Simulation summary

Formula; Space group; System; Functional; Remark; Result
MgTi4O8; F-43m; (001) surface plane, 8.4 Å thick film; r2SCAN meta-GGA; -; N(E) within ~0.2 eV of EF 0.454 states/eV per atom
Ta3Mo; I4/mmm; (100) surface, 6.9 Å film; HSE06 hybrid DFT; doubtful; N(E) within ~0.2 eV of EF 0.958 states/eV per atom
ordered Hf0.25Zr0.75N; P4/mmm; (110) surface plane, 11.4 Å thick film; DFT (PBEsol); doubtful; N(E) within ~0.2 eV of EF 0.307 states/eV per atom
Au4Si; -; thin (110)-oriented layer, ~8 Å thick, outermost Au replaced by Cd; MS-PBEl; -; N(E) within ~0.2 eV of EF 0.392 states/eV per atom
Sc6Sb5Te; C2/m; (010) surface plane, 12.3 Å thick film; DFT (PBEsol); -; N(E) within ~0.2 eV of EF 0.454 states/eV per atom
VCr; Cmmm; -; mBEEF; -; "N(E) within ~0.2 eV of EF 0.868 states/eV per atom; Fermi-surface average of vF 4.816 10⁵ m/s"
Sc5Si3; I4/mcm; (101) surface plane, 7.1 Å thick film; r2SCAN+rVV10; -; N(E) within ~0.2 eV of EF 0.964 states/eV per atom
Ba2Pd6CuP; R-3m; (11-20) surface, 6.8 Å film; r2SCAN meta-GGA; -; N(E) within ~0.2 eV of EF 0.481 states/eV per atom
Fe4Co5; I4/mmm; (110) surface plane, 11.9 Å thick film; r2SCAN meta-GGA; -; "N(E) within ~0.2 eV of EF 0.600 states/eV per atom; electron spin polarization in an energy window around EF -56.50 %; largest local spin magnetic moment μ_spin 3.125 μB"
AgCu3Au4Sn4; C2/m; (010) surface, 6.5 Å film; HSE06 hybrid DFT; doubtful: the k-mesh, or the interpolation on it, may be too coarse; N(E) within ~0.2 eV of EF 0.246 states/eV per atom
Ti2TaRu3; Cmmm; (010) surface plane, 19.5 Å thick film; DFT (PBEsol); -; N(E) within ~0.2 eV of EF 0.576 states/eV per atom
Zr3TaSi2; Fmm2; -; DFT (PBEsol); -; "N(E) within ~0.2 eV of EF 0.409 states/eV per atom; modulus of rigidity (Hill average) 107.2 GPa; isotropic Young's modulus in the Voigt–Reuss–Hill (VRH) scheme 261.5 GPa; Poisson's ratio (Voigt–Reuss–Hill average) 0.220; polycrystalline longitudinal sound velocity 6.154 km/s; shear sound speed (polycrystalline) 3.686 km/s"
SrPdP; P63/mmc; (11-20) surface plane, 6.1 Å thick film; HSE06 hybrid DFT; -; N(E) within ~0.2 eV of EF 0.427 states/eV per atom
ZrCoSi; Pnma; (001) surface plane, 14.1 Å thick film; DFT-LDA; -; N(E) within ~0.2 eV of EF 0.844 states/eV per atom
CoAuIn; P3m1; (11-20) surface plane, 8.9 Å thick film; r2SCAN meta-GGA; -; "N(E) within ~0.2 eV of EF 0.444 states/eV per atom; electron spin polarization in an energy window around EF -28.27 %; largest local spin magnetic moment μ_spin 1.886 μB"
Sn2Te3; R-3m; -; r2SCAN+rVV10; -; N(E) within ~0.2 eV of EF 0.478 states/eV per atom
NiAgCu2; R3m; (11-20) surface plane, 5.3 Å thick film; HISS; -; "N(E) within ~0.2 eV of EF 0.267 states/eV per atom; largest local spin magnetic moment μ_spin 1.002 μB"
HfZr3NbN5; I4mm; -; DFT (PBEsol); doubtful; N(E) within ~0.2 eV of EF 0.342 states/eV per atom
Pt4Pd3Sb; I4/mmm; (100) surface plane, 6.0 Å thick film; HSE12s; -; N(E) within ~0.2 eV of EF 0.615 states/eV per atom
V4AlC2P; P-6m2; (11-20) surface plane, 7.4 Å thick film; DFT (PBEsol); -; N(E) within ~0.2 eV of EF 0.856 states/eV per atom
ScIrGa; Pnma; (100) surface plane, 9.5 Å thick film; HSE06 hybrid DFT; -; N(E) within ~0.2 eV of EF 0.534 states/eV per atom
Y2AgSe; Cmcm; (110) surface plane, 3.9 Å thick film; r2SCAN+SOC; -; N(E) within ~0.2 eV of EF 1.070 states/eV per atom
Hf3Zn2; P4/mmm; (110) surface plane, 9.1 Å thick film; r2SCAN meta-GGA; -; N(E) within ~0.2 eV of EF 0.885 states/eV per atom
Ca4Pt2Pd; -; thin (0001)-oriented layer, roughly 8 angstroms thick, using the ordered phase's crystallographic axes; mBEEF; -; N(E) within ~0.2 eV of EF 0.344 states/eV per atom